When monoclinic AlAs2BGaP (C2, no. 5) is calculated with WC, the hole mass (harmonic mean over directions) is 0.219 m_e. We ran DFT (PBEsol) on tetragonal CuHfPd2 (I4/mmm, no. 139) and found that its lowest optical phonon at the zone centre (negative if imaginary) is 139.1 cm⁻¹.